Calculated properties

orthorhombic Fe2Pd6Ge (space group Fmmm) by DFT (r2SCAN) → N(EF) 0.46 per eV per atom
hexagonal NbFeAl (space group P-62m) by DFT (r2SCAN) → N(EF) 0.34 per eV per atom
tetragonal WCoNi2 (space group I-4m2) by DFT (r2SCAN) → N(EF) 0.61 per eV per atom
La3YBi5 (space group P63/mcm) by r2SCAN+rVV10 → N(EF) 0.37 per eV per atom
rhombohedral Y4Ir2Ga (space group R-3m) by DFT (r2SCAN) → N(EF) 0.52 per eV per atom
orthorhombic YSc2CuAl3Ge2 (space group Amm2) by DFT (r2SCAN) → N(EF) 0.41 per eV per atom
orthorhombic CaLaZn3 (space group Cmcm) by DFT (r2SCAN) → N(EF) 0.86 per eV per atom
monoclinic Ca2BiIrO6 (space group P21/c) by DFT (r2SCAN) → N(EF) 0.30 per eV per atom
Mg3Pd4Al7 (space group C2/m) by DFT (r2SCAN) → N(EF) 0.31 per eV per atom
orthorhombic Y11Mg9Pt4 (space group Cmmm) by DFT (r2SCAN) → N(EF) 0.86 per eV per atom
rhombohedral Mg2IrGa3 (space group R-3m) by DFT (r2SCAN) → N(EF) 0.35 per eV per atom
hexagonal YV6Ge6 (space group P6/mmm) by DFT (r2SCAN) → N(EF) 0.28 per eV per atom
orthorhombic TaRuAs (space group Pnma) by DFT (r2SCAN) → N(EF) 0.22 per eV per atom
Ti6As2O (space group C2/m) by DFT (r2SCAN) → N(EF) 0.64 per eV per atom
triclinic NiSi4P4 (space group P1) by DFT (r2SCAN) → N(EF) 0.073 per eV per atom
orthorhombic CrFe14Zn (space group Cmmm) by DFT (r2SCAN) → N(EF) 0.53 per eV per atom
ScPtP (space group Pnma) by DFT (r2SCAN) → N(EF) 0.054 per eV per atom
tetragonal Au7GaBi2 (space group P-4m2) by DFT (r2SCAN) → N(EF) 0.35 per eV per atom
tetragonal Y2NiZnC (space group P4/mmm) by DFT (r2SCAN) → N(EF) 0.75 per eV per atom
orthorhombic La2MgAl2 (space group Cmmm) by DFT (r2SCAN) → N(EF) 1.09 per eV per atom
Sc2SiP (space group Cmcm) by DFT (r2SCAN) → N(EF) 0.31 per eV per atom
monoclinic Ca2Au2Al (space group C2/c) by DFT (r2SCAN) → N(EF) 0.54 per eV per atom
monoclinic RbNiVS3 (space group P21/m) by DFT (r2SCAN) → N(EF) 0.58 per eV per atom
monoclinic Tl3Mn2CrS6 (space group C2/m) by DFT (r2SCAN) → N(EF) 0.34 per eV per atom